formula	space group	method	calculated VBM–CBM gap [eV]
Rb<sub>5</sub>AuO<sub>2</sub>Te	P4/mmm, tetragonal	r2SCANh	2.09